Computed values

RPBE ΔSCF on r²SCAN+rVV10 geometries gives a surface Mo atom (bonded to 10 Mo, and to Br and Ti of the adsorbate; 0.1 Å above the adsorbate-free surface's top heavy atom; one of 2 alike) beside intact adsorbed TiBr4 on bare Mo(110) (coverage 0.89 per nm²) (remark: its lab check passed, but had no case like this; partly dissociated, with a bond stretched by over 18%; at best metastable, as a reacted form is lower) a BE(Mo 3d5/2) relative to the Fermi edge with single-line experimental calibration of 227.79 eV and a Mo 3d5/2 core-level shift with respect to the substrate line of -0.11 eV. r²SCAN ΔSCF on r²SCAN+rVV10 geometries predicts that a Mo atom (in C5MoO5; bonded to 5 C, and to 2 Ta of the surface) of the adsorbed product of the step Mo(CO)6 → Mo(CO)5* + CO* on bare Ta(110) (coverage 0.81 per nm²) (remark: its lab check passed, but had no case like this; its calibration, in a metal, may not carry over; the product may have lower forms; less sure for a transition metal in a compound) has a BE(Mo 3d5/2) relative to the Fermi edge with single-line experimental calibration of 227.88 eV. LAK ΔSCF on r²SCAN geometries predicts that a Mo atom (bonded to 1 O at 2.13 Å, 1 B at 2.17 Å and 8 Mo at 2.46 to 3.01 Å; bonded to the added B; 0.3 Å into the electrode from the electrode's outer plane) at interstitial B (1.2 Å outside the electrode's outer plane) in a stack of amorphous Al2O3 between Mo(110) electrodes with 6.2 more O per nm² (remark: atoms' shifts narrowly missed their lab check; one small model of the interface; the stack has a lower, rebuilt form; includes a wider rearrangement of the stack; atoms move off their sites) has a Mo 3d5/2 XPS peak position in binding energy (EF = 0, calibrated to one measured peak) of 227.77 eV and a Mo 3d XPS chemical shift from the mean line of the electrode interior in the defect-free stack of -0.34 eV. PBEsol ΔSCF on r²SCAN+rVV10 geometries gives a Mo atom (bonded to 5 Cl, and to O of the surface) of intact adsorbed MoCl5 on (101) surface of α-cristobalite SiO₂ bearing 2.4 trimethylsiloxy and 2.4 OH groups per square nanometer (coverage = 0.61/nm2) (remark: its lab check passed, but had no case like this; one of several forms of this termination; its calibration, in a metal, may not carry over; less sure, as electrons probably drifted into a level that the hole pulls down; about the mean of a spin-split line; functionals disagree widely; less sure for a transition metal in a compound) an EB(Mo 3d5/2) (adsorbate-free surface E_vac = 0, calibrated to one experimental line) of 236.74 eV.